First-principles data

Crystal  Symmetry  Theory  Result
monoclinic potassium yttrium zirconium selenide (K$_2$Y$_2$ZrSe$_6$)  C2/m  r2SCAN+rVV10  mean Bader charge on potassium atoms 0.81 e; mean Bader charge on yttrium atoms 1.96 e; mean Bader charge on zirconium atoms 2.10 e; mean Bader charge on selenium atoms -1.27 e
triclinic barium cobalt oxide (Ba$_6$Co$_5$O$_{15}$)  P1  r2SCAN+U  mean Bader charge on barium atoms 1.60 e; mean Bader charge on cobalt atoms 1.58 e; mean Bader charge on oxygen atoms -1.16 e
tetragonal V$_2$MoMn$_3$ intermetallic  P4/mmm  r2SCAN  mean Bader charge on vanadium atoms 0.60 e; mean Bader charge on molybdenum atoms -0.08 e; mean Bader charge on manganese atoms -0.38 e
Y2TaIr3  P63/mmc  r2SCAN  mean Bader charge on yttrium atoms 1.67 e; mean Bader charge on tantalum atoms 1.10 e; mean Bader charge on iridium atoms -1.48 e
Zr2Ir5Sn  Pbam  r2SCAN  mean Bader charge on zirconium atoms 1.84 e; mean Bader charge on iridium atoms -0.86 e; mean Bader charge on tin atoms 0.63 e
tetragonal Zr$_4$CoZn$_3$ intermetallic  P4/mmm  r2SCAN  mean Bader charge on zirconium atoms 1.15 e; mean Bader charge on cobalt atoms -1.29 e; mean Bader charge on zinc atoms -1.10 e
orthorhombic CaIn$_5$Bi$_2$ intermetallic  Pbam  r2SCAN+rVV10  mean Bader charge on calcium atoms 1.35 e; mean Bader charge on indium atoms -0.03 e; mean Bader charge on bismuth atoms -0.60 e
orthorhombic calcium iridium antimonide (CaIrSb)  Pnma  r2SCAN  mean Bader charge on calcium atoms 1.39 e; mean Bader charge on iridium atoms -1.39 e; mean Bader charge on antimony atoms 0.00 e
tetragonal HfZr$_2$Fe$_3$ intermetallic  P4/mmm  r2SCAN  mean Bader charge on hafnium atoms 1.24 e; mean Bader charge on zirconium atoms 1.24 e; mean Bader charge on iron atoms -1.24 e
Mg2Ag3Al  Cmmm  r2SCAN  mean Bader charge on magnesium atoms 1.57 e; mean Bader charge on silver atoms -1.38 e; mean Bader charge on aluminum atoms 1.00 e
Ba2CaAl2As4  C2/m  r2SCAN+rVV10  mean Bader charge on barium atoms 1.33 e; mean Bader charge on calcium atoms 1.42 e; mean Bader charge on aluminum atoms 1.97 e; mean Bader charge on arsenic atoms -2.01 e
triclinic Ni$_2$FeGeO$_6$  P1  r2SCAN+U  mean Bader charge on nickel atoms 1.40 e; mean Bader charge on iron atoms 1.94 e; mean Bader charge on germanium atoms 2.52 e; mean Bader charge on oxygen atoms -1.21 e
tetragonal magnesium iron rhodium boride (Mg$_2$FeRh$_5$B$_2$)  P4/mbm  r2SCAN  mean Bader charge on magnesium atoms 1.63 e; mean Bader charge on iron atoms 0.59 e; mean Bader charge on rhodium atoms -0.76 e; mean Bader charge on boron atoms -0.03 e
LaMg4Zn2  Cmmm  r2SCAN  mean Bader charge on lanthanum atoms 1.36 e; mean Bader charge on magnesium atoms 0.79 e; mean Bader charge on zinc atoms -2.26 e
tetragonal Sr$_2$InGa intermetallic  P4/mmm  r2SCAN  mean Bader charge on strontium atoms 1.28 e; mean Bader charge on indium atoms -1.30 e; mean Bader charge on gallium atoms -1.26 e
hexagonal gold zirconium nitride (AuZr$_4$N$_3$)  P6$_3$/mmc  r2SCAN  mean Bader charge on gold atoms -1.46 e; mean Bader charge on zirconium atoms 1.84 e; mean Bader charge on nitrogen atoms -1.97 e
monoclinic NaMn(AsO$_4$)(CO$_3$)  P2$_1$  r2SCAN+U  mean Bader charge on sodium atoms 0.91 e; mean Bader charge on manganese atoms 2.05 e; mean Bader charge on carbon atoms 2.37 e; mean Bader charge on arsenic atoms 2.87 e; mean Bader charge on oxygen atoms -1.17 e
cubic scandium rhodium carbide (ScRh$_3$C)  Pm$\bar{3}$m  r2SCAN  mean Bader charge on scandium atoms 1.68 e; mean Bader charge on rhodium atoms -0.30 e; mean Bader charge on carbon atoms -0.77 e
Cs2PdI2Cl2  Pmm2, #25  r2SCAN+rVV10  mean Bader charge on cesium atoms 0.84 e; mean Bader charge on palladium atoms 0.38 e; mean Bader charge on iodine atoms -0.39 e; mean Bader charge on chlorine atoms -0.64 e
hexagonal zirconium silver antimonide (Zr$_5$AgSb$_3$)  P6$_3$/mcm  r2SCAN  mean Bader charge on zirconium atoms 1.16 e; mean Bader charge on silver atoms -1.07 e; mean Bader charge on antimony atoms -1.57 e
triclinic CsHg intermetallic  P$\bar{1}$  r2SCAN  mean Bader charge on cesium atoms 0.63 e; mean Bader charge on mercury atoms -0.63 e
monoclinic lithium cerium scandium selenide (Li$_3$CeSc$_2$Se$_6$)  C2/m  r2SCAN  mean Bader charge on lithium atoms 0.91 e; mean Bader charge on cerium atoms 1.78 e; mean Bader charge on scandium atoms 1.82 e; mean Bader charge on selenium atoms -1.36 e
Na6BaHg2  P4/mmm  r2SCAN  mean Bader charge on sodium atoms 0.28 e; mean Bader charge on barium atoms 1.22 e; mean Bader charge on mercury atoms -1.46 e
Pd3Cu5Au3  Cm  r2SCAN  mean Bader charge on palladium atoms -0.15 e; mean Bader charge on copper atoms 0.30 e; mean Bader charge on gold atoms -0.34 e